Calculated properties

Crystal	Space group	Case	lab value	Theory	Remark	Result
CaAgSb	Pnma	(010) surface, 6.8 Å film	-	GGA-PBEsol	-	ionization energy 4.20 eV
trigonal MgLaNi<sub>2</sub>Ga<sub>2</sub>	P-3m1	neutral Mg vacancy (V<sub>Mg</sub>), 24-atom cell	-	HSE	-	average DOS within approximately ±0.4 eV of the Fermi level 0.499 states/eV per atom
orthorhombic Cd<sub>8</sub>S<sub>5</sub>SeTe<sub>2</sub>	Pmm2	neutral Cd vacancy (V<sub>Cd</sub>) (site 1 of 6), 32-atom cell	-	HSE	doubtful	calculated widest band gap in the vicinity of the Fermi level 0.897 eV
orthorhombic ScPdIn<sub>2</sub>	Cmcm	(001) facet, 14.5 Å film	-	HSE12s	-	average DOS within approximately ±0.2 eV of the Fermi level 0.356 states/eV per atom
trigonal PdPt<sub>2</sub>NiGe<sub>2</sub>	P3m1	(11-20) facet, 4.0 Å film	-	HISS	doubtful: it includes the strain energy of another functional's geometry	surface energy γ 1.60 J/m²
tetragonal MgC<sub>2</sub>	P4<sub>2</sub>/mnm	Nb incorporated on the Mg sublattice (Nb<sub>Mg</sub>), 1 in 16	-	DFT-LDA	-	calculated widest band gap in the vicinity of the Fermi level 1.466 eV; calculated E<sub>gap</sub> (HOMO-LUMO) 0.075 eV
cubic Ba<sub>2</sub>ScIrO<sub>6</sub>	Fm-3m	neutral O vacancy (V<sub>O</sub>), 30-atom cell, from the pure elements	-	SevenNet-l3i5 (machine-learned potential)	-	defect formation energy 3.20 eV
tetragonal Ta<sub>5</sub>W<sub>4</sub>Mo	P4/mmm	-	-	PET-OMAD-S (machine-learned potential)	-	B<sub>0</sub> 229 GPa
tetragonal MgMnAu<sub>2</sub>	P4/mmm	(110) facet, 11.3 Å film	-	r²SCAN	-	total magnetic moment per atom 1.12 μ_B/atom
BaSO4	Pnma	(100) surface, 4.4 Å film	-	HSE	-	EA 1.19 eV
Pt6AgIn	P4/mmm	Ni substituting for Ag, 1 in 4	-	r²SCAN	-	average DOS within approximately ±0.4 eV of the Fermi level 0.854 states/eV per atom
tetragonal MnPd<sub>4</sub>	I4/m	(110) facet, 4.3 Å film	-	PET-OMat-S (machine-learned potential)	not the ground state	surface energy γ 1.76 J/m²
monoclinic Mo<sub>3</sub>S<sub>2</sub>SeTe<sub>3</sub>	Cm	-	-	r²SCAN+rVV10+SOC	doubtful: it includes the strain energy of another functional's geometry	enthalpy of formation -0.61 eV/atom
rhombohedral Ga<sub>8</sub>P<sub>5</sub>As<sub>3</sub>	R3m	-	-	HSE	-	calculated widest band gap in the vicinity of the Fermi level 1.819 eV; calculated E<sub>gap</sub> (HOMO-LUMO) 1.819 eV
hexagonal BaSrAg<sub>8</sub>Zn<sub>2</sub>	P-6m2	-	-	r²SCAN	-	ρ<sub>calc</sub> 7.801 g/cm^3; mean NN distance 2.853 angstrom; unit-cell edge length a 5.834 angstrom; cell parameter along the c axis 8.801 angstrom; avg. distance from Sr to its 18 NNs 3.551 angstrom; avg. distance from Ba to its 18 NNs 3.567 angstrom
monoclinic Ba<sub>3</sub>Pd<sub>2</sub>Zn<sub>4</sub>	C2/m	Li incorporated on the Zn sublattice (Li<sub>Zn</sub>) (next to 1 Pd and 2 Zn), 1 in 12	-	r²SCAN+rVV10	doubtful: it includes the strain energy of another functional's geometry	substitution energy E<sub>sub</sub> 0.38 eV
Se	Pm-3m	(111) surface, 9.7 Å film	Se (amorphous): electron affinity 4.3 eV	r²SCAN+D3(BJ)-ATM	-	EA 6.09 eV
tetragonal CaRhIrSn<sub>2</sub>	P4/nmm	(100) facet, 8.8 Å film	-	vdW-DF3-opt1	-	workfunction 4.23 eV
tetragonal Ti<sub>4</sub>CrWGa<sub>4</sub>	P4/m	-	-	r²SCAN	-	enthalpy of formation -0.37 eV/atom
tetragonal CaMgLa<sub>2</sub>	P4/mmm	-	-	DFT-LDA	-	average DOS within approximately ±0.4 eV of the Fermi level 1.348 states/eV per atom
tetragonal FeRhSe<sub>2</sub>	P-4m2	-	-	r²SCAN+rVV10	-	calculated band-gap energy 0.00 eV
HgZnSe2	Pna21	-	-	HSE	-	enthalpy of formation -0.58 eV/atom
MgMoO4	C2/c	sheet, 2 layers	-	rVV10	-	ionization energy 8.09 eV
orthorhombic ZrTaN<sub>3</sub>	Pnma	(100) facet, 5.7 Å film	-	r²SCAN	-	calculated band-gap energy 1.60 eV